First-principles data

Q: What does r²SCAN+rVV10+SOC give for Mg₂Zn₄S₃Te₃ (space group Cm, no. 8) (remark: doubtful: it includes the strain energy of another functional's geometry)?
A: The energy of mixing ΔE_mix (reference states: Mg₂STe and Zn₂STe, both in space group P3m1) is 8.937 meV/atom.